Crystal, Case, Functional, Remark, Bonded O–Si distance [angstrom], d(O–Ni_ads) [angstrom], H···A distance as acceptor A in O–H···A [angstrom]
α-cristobalite SiO2(101) with 4.9 single silanols per nm², "surface O atom (bonded to Si, and to Ni of the adsorbate; accepting an H bond from O; level with the adsorbate-free surface's top heavy atom) beside the adsorbed product of the step O-H* + Ni(iPr-amd)2 → O-Ni(iPr-amd)* + HiPr-amd (iPr-amd = N,N'-diisopropylacetamidinato), coverage 0.61 per nm²", r2SCAN+rVV10, the product may have lower forms, 1.60, 1.85, 2.30